First-principles data

Within r2SCAN+U shifted to the HSE06 gap, Fe₂GdO₅Ra in P4/mmm, #123 is found to have a direct absorption at 589 nm of 24 per μm.
Within r2SCAN+rVV10 shifted to the HSE06 gap, K2AuI in P21/m is found to have a direct absorption at 589 nm of 17 per μm.